Simulation summary

When O* on +2%-strained Al_ML/Rh/Al(111) is calculated with r2SCAN (VASP, free layers: 4, k points: 16, layers: 7), the O adsorption energy at 1/4 ML is -4.59 eV and the change in work function at 1/4 ML is 0.14 eV. We ran LDA (VASP, on a learned potential's structure, grain ang: 15, mesh ang: 48, relaxed ang: 9) on Rh Σ11(113) GB + P_Rh at the loose site and found that its segregation energy per defect is -0.76 eV. When W Σ9(114) GB + O_i (site 1, 2× cell) is calculated with r2SCAN (our DFT code, on a learned potential's structure, grain ang: 15, mesh ang: 32, relaxed ang: 11), the segregation energy per defect is -2.53 eV and the boundary energy is 1.73 J/m². We ran r2SCAN (our DFT code, on a learned potential's structure, grain ang: 15, mesh ang: 32, relaxed ang: 10) on a Σ5(310) grain boundary in Ir with Si in hole 1 and found that its segregation energy per defect is -1.29 eV. When oxygen on Co(0001), after 100 L of O2 at 250 K is calculated with kinetic Monte Carlo on r2SCAN (VASP), the oxygen coverage is 0.34 ML. We ran r2SCAN (VASP) on oxygen on Ni(111), after 220 L of O2 at 200 K and found that its adsorption energy of the last O atoms is -1.40 eV and its mean O adsorption energy is -2.08 eV. We ran HSE06 (VASP, on relaxed structures, arrangements: 3, mesh: 1, relaxer: hse06, spin orbit: False) on the Si⁴⁺–O–Si⁴⁺ diffusion path of gallium across site 47 (Si–O–Si = 167°) in a-SiO2 in the presence of an O vacancy and found that its energy change in the hop is -0.140 eV. We ran r2SCAN (CP2K, on a learned potential's structure, mesh ang: 28, transmission mesh ang: 130) on the (10-14) grain boundary of ruthenium and found that its specific resistance is 0.606 fΩ m². We ran HSE06 (VASP, unrelaxed) on Al for Ge in the film (site 6, with 7 Ti and 2 Si as neighbours) at a contact of amorphous Ti0.62(Si,Ge)0.38 on Si0.5Ge0.5, sample 4 and found that its segregation energy from the bulk is -0.21 eV and its shift of the electron barrier is 0.02 eV. We ran ωB97M-V (PySCF) on the insertion of AlBr into the H3Si–Cl bond and found that its reaction energy is -117.86 kJ/mol. We ran r2SCAN (CP2K, on a learned potential's structure, mesh ang: 28, transmission mesh ang: 130) on a (10-12) grain boundary in ruthenium with interstitial oxygen at both site 1 and site 3 and found that its specific resistance is 0.945 fΩ m². We ran PET-MAD (a learned potential) on a Σ5(310) grain boundary in Mo with substitutional S at the loose site and found that its segregation energy per defect is -2.17 eV and its excess volume is 0.990 Å. We ran a tunnelling model on r2SCAN (VASP, relaxed) on a-Ti0.50Si0.50/Si interface model 14 with S_Si in plane 2 (site 1, 4 Si in the first shell) and found that its log10 of the contact resistivity in Ω cm² is -9.27. We ran r2SCAN (VASP, on a learned potential's structure, grain ang: 15, mesh ang: 32, relaxed ang: 10) on the Rh Σ19(331) GB with interstitial O at site 1 and found that its segregation energy per defect is -1.56 eV. We ran r2SCAN (VASP, relaxed, k points: 4, spin orbit: False) on In substituting for Si on the film side of the interface between Si and amorphous Ti0.50Si0.50 (sample 3, site 1, coordinated by 4 Ti and 3 Si) and found that its segregation energy from the bulk is -0.75 eV, its shift of the electron barrier is 0.061 eV and its volume added by the dopant is 6.71 Å³. We ran r2SCAN (CP2K, on a learned potential's structure, mesh ang: 28, transmission mesh ang: 130) on the Ru (11-23) grain boundary with substitutional S at the tight site and found that its specific resistance is 0.895 fΩ m². We ran DFT (r2SCAN) on a Σ3(112) grain boundary in W with F in hole 1 and Si in hole 3 and P for its tight atom, in a 3-fold cell and found that its segregation energy per defect is -0.2 eV and its excess volume is 1.04 Å. We ran DFT (r2SCAN) on Al for Si in plane 2 (site 4, with 4 Si as neighbours) at a contact of amorphous Pt0.50Si0.50 on Si, sample 2 and found that its volume added by the dopant is -2.77 Å³, its energy left once the dopant is taken out is -0.042 eV and its volume change left once the dopant is taken out, in size is 1.4 Å³. When a Σ5(210) grain boundary in copper with one sulfur atom in interstitial position 1 and another replacing the host atom at the large-volume site is calculated with DFT (r2SCAN), the segregation energy per defect is -1.42 eV and the excess volume is 2.88 Å. We ran the mean of r2SCAN and BEEF-vdW on O* on -2%-strained Y_ML/Sc/Y(0001) and found that its O adsorption energy at 1/4 ML is -6.21 eV and its energy of swapping the top two layers under oxygen is -0.15 eV/atom. When O* on -2%-strained Nb_ML/Rh/Nb(110) is calculated with r2SCAN (VASP, free layers: 2, k points: 12, layers: 4), the O adsorption energy at 1/4 ML is -5.25 eV and the O adsorption energy from 1/4 to 1/2 ML is -4.81 eV. When P migration along the Si⁰–Si³⁺–O path at the Si(001)/SiO2 interface (model A, entry 2, Si–Si = 2.33 Å, Si–O–Si = 124°) is calculated with hybrid DFT (HSE06), the formation energy relative to the atom in crystalline Si is 1.63 eV. We ran HSE06 with spin–orbit coupling on sample 3 of the Si0.5Ge0.5/amorphous Ni0.50(Si,Ge)0.50 junction with P in place of Si at site 1 of plane 4 (coordination shell: 4 Si) and found that its segregation energy from the bulk is -0.68 eV and its shift of the electron barrier is -0.612 eV. When a-Ti0.50Si0.50/Si interface model 5 with B_Si in plane 4 (site 1, 4 Si in the first shell) is calculated with HSE06 with spin–orbit coupling, the segregation energy from the bulk is -1.14 eV and the shift of the electron barrier is 0.670 eV. When chemisorbed oxygen on Al(111) dosed at 250 K with 1000 L of O2 is calculated with kinetic Monte Carlo on the mean of r2SCAN and BEEF-vdW (remark: a bulk oxide is more stable), the oxygen coverage is 1 ML. We ran hybrid DFT (HSE06) on P hop at Si(110)/SiO2 (interface model A, path Se→O→Si⁴⁺, Se in place of Si³⁺, across site 6, θ(Si-O-Si) = 131°) (remark: the structure didn't stay intact) and found that its energy change in the hop is 1.17 eV. We ran r2SCAN (our DFT code, on a learned potential's structure, coarse mesh) on a Σ = 13 (510) boundary in molybdenum with two atoms missing (one from the expanded site, one from the compressed site) and found that its segregation energy per defect is -3.06 eV and its boundary energy is 1.995 J/m². We ran HSE06 (our DFT code, unrelaxed, k points: 2, spin orbit: False) on a-Ti0.50Si0.50/Si interface model 14 with Sb_Si in plane 5 (site 1, 4 Si in the first shell) and found that its segregation energy from the bulk is -0.05 eV and its shift of the electron barrier is -0.916 eV. We ran r2SCAN (VASP) on the monolayer Ru/Re(0001) surface with oxygen adsorbed from 14 L of O2 at 200 K and found that its adsorption energy of the last O atoms is -2.40 eV and its mean O adsorption energy is -2.68 eV. We ran HSE06 with spin–orbit coupling on S for Si in plane 4 (site 1, with 1 Ge and 3 Si as neighbours) at a contact of amorphous Ti0.33(Si,Ge)0.67 on Si0.5Ge0.5, sample 4 and found that its segregation energy from the bulk is -0.52 eV and its shift of the electron barrier is -0.477 eV. We ran HSE06 (VASP, on a learned potential's structure, mesh: 2) on Si migration along O-Si⁴⁺-O at a rough Si(001)/SiO2 interface under -0.3% strain (around site 8, Si-O-Si angles 128° and 133°) and found that its formation energy relative to the atom in crystalline Si is 5.05 eV. When B for Ge in the film (site 11, with 6 Ti and 2 Si as neighbours) at a contact of amorphous Ti0.50(Si,Ge)0.50 on Si0.5Ge0.5, sample 10 is calculated with HSE06 with spin–orbit coupling, the segregation energy from the bulk is -0.78 eV and the shift of the electron barrier is -0.05 eV.